DFT results

ordered Mg$_{0.75}$Zn$_{0.25}$Cu$_{2}$ [Cm, no. 8] was studied in HISS, where its DOS within ~0.4 eV of E$_{F}$ equals 0.276 states/eV per atom.
A neutral Si vacancy defect (VSi) (site 5 of 6) in Si$_{2}$CGe [Pmm2, no. 25] (calculated in a cell of 48 atoms) was studied in hybrid DFT (HSE06), where its DOS within ~0.4 eV of E$_{F}$ equals 0.079 states/eV per atom.